We ran PET-MAD-S 1.6 (machine-learned potential) on MgLa2Zn3Al4 (P-4m2) and found that its shear modulus (Hill average) is 38.06 GPa, its Young's modulus (Hill average) is 96.10 GPa, its elastic constant C11 is 108.9 GPa, its elastic constant C12 is 39.90 GPa, its elastic constant C13 is 53.37 GPa and its elastic constant C33 is 95.60 GPa.

We ran DFT (r2SCAN) on CdHgSeTe (I212121) and found that its shear modulus (Hill average) is 14.03 GPa, its Young's modulus (Hill average) is 38.11 GPa, its Poisson's ratio (Hill average) is 0.358, its longitudinal speed of sound in a polycrystal is 3.082 km/s, its transverse speed of sound in a polycrystal is 1.449 km/s and its elastic Debye temperature is 152.5 K.

We ran PBEsol+D4 on AgSbF4 (P4/mmm) and found that its shear modulus (Hill average) is 25.36 GPa, its Young's modulus (Hill average) is 69.31 GPa, its elastic constant C11 is 139.8 GPa, its elastic constant C12 is 76.43 GPa and its elastic constant C13 is 59.63 GPa.

We ran PET-MAD-S 1.6 (machine-learned potential) on LuCdAsS (R3m) and found that its shear modulus (Hill average) is 10.50 GPa, its Young's modulus (Hill average) is 29.47 GPa, its elastic constant C11 is 64.15 GPa, its elastic constant C12 is 41.35 GPa, its elastic constant C13 is 40.88 GPa and its elastic constant C33 is 90.44 GPa.

We ran PET-OMat-S (machine-learned potential) on Pt3PdIr4 (I4/mmm) and found that its shear modulus (Hill average) is 118.7 GPa, its Young's modulus (Hill average) is 311.1 GPa, its elastic constant C11 is 411.8 GPa, its elastic constant C12 is 188.7 GPa, its elastic constant C13 is 220.4 GPa and its elastic constant C33 is 376.8 GPa.

We ran DFT-PBEsol on InMgRbBr6 (P312) and found that its shear modulus (Hill average) is 6.06 GPa, its Young's modulus (Hill average) is 15.94 GPa, its elastic constant C11 is 30.59 GPa, its elastic constant C12 is 13.60 GPa and its elastic constant C13 is 9.85 GPa.

When SnInCuTe4 (I-4) is calculated with DFT-PBEsol, the shear modulus (Hill average) is 15.66 GPa, the Young's modulus (Hill average) is 39.23 GPa, the elastic constant C11 is 39.23 GPa, the elastic constant C12 is 17.15 GPa, the elastic constant C13 is 20.97 GPa and the elastic constant C33 is 41.83 GPa.

We ran PET-OMat-S (machine-learned potential) on In4PAs3 (C2/m) and found that its shear modulus (Hill average) is 21.33 GPa, its Young's modulus (Hill average) is 57.08 GPa, its Poisson's ratio (Hill average) is 0.338, its longitudinal speed of sound in a polycrystal is 3.685 km/s, its transverse speed of sound in a polycrystal is 1.823 km/s and its elastic Debye temperature is 213.8 K.